Calculated properties

crystal & space group & case & theory & remark & result \\
\hline
tetragonal In$_2$AgAsS$_2$ & I$\bar{4}$m2, no. 119 & F replacing S (F$_\text{S}$) & HSE & - & transition level above valence band (+1/0) 0.80 eV; transition level below conduction band (+1/0) 0.00 eV \\
gallium nitride (GaN) & - & complex of an interstitial F atom and B replacing Ga (F$_\text{i}$–B$_\text{Ga}$) & r²SCAN & B_Ga–F_i can rearrange into a lower defect & transition level above valence band (0/-1) 1.33 eV \\
orthorhombic magnesium tantalate (MgTa$_2$O$_6$) & Pbcn, no. 60 & native Mg interstitial (Mg$_\text{i}$) & HSE & further charges may be stable & transition level above valence band (+2/+1) 4.94 eV; transition level below conduction band (+2/+1) 0.82 eV; transition level above valence band (+1/0) 5.00 eV; transition level below conduction band (+1/0) 0.76 eV \\
tetragonal lutetium tantalate (LuTaO$_4$) & I4$_1$/a, no. 88 & native O interstitial (O$_\text{i}$) & HSE & - & transition level above valence band (+2/0) 0.87 eV; transition level below conduction band (+2/0) 5.13 eV; transition level above valence band (0/-2) 2.51 eV; transition level below conduction band (0/-2) 3.50 eV \\
monoclinic ZrCaNa$_2$Si$_2$O$_7$F$_2$ & P2$_1$/c, no. 14 & N replacing O (N$_\text{O}$), at (0.13, 0.65, 0.84) on a 4e lattice site & r2SCAN with HSE06 band edges & - & transition level above valence band (+1/0) 1.34 eV; transition level below conduction band (+1/0) 5.39 eV; transition level above valence band (0/-1) 2.49 eV; transition level below conduction band (0/-1) 4.24 eV \\
hexagonal CuLa$_3$GeS$_7$ & P6$_3$, no. 173 & F replacing S (F$_\text{S}$), 6c lattice site at (0.11, 0.59, 0.73) in reduced coordinates & HSE & - & transition level above valence band (+1/-1) 1.67 eV; transition level below conduction band (+1/-1) 1.03 eV \\
monoclinic hafnium oxide & P2$_1$/c, no. 14 & complex of an O vacancy and W replacing Hf (V$_\text{O}$–W$_\text{Hf}$) & HSE & - & transition level above valence band (+4/+3) 2.23 eV; transition level below conduction band (+4/+3) 3.45 eV; transition level above valence band (+3/+2) 3.13 eV; transition level below conduction band (+3/+2) 2.55 eV; transition level above valence band (+2/+1) 3.24 eV; transition level below conduction band (+2/+1) 2.44 eV \\
alpha-Bi2O3 & P21/c & Pb on Bi's site, site 4e at 0.02 0.18 0.36 & r2SCAN with HSE06 band edges & - & transition level above valence band (+1/-1) 0.88 eV; transition level below conduction band (+1/-1) 2.49 eV \\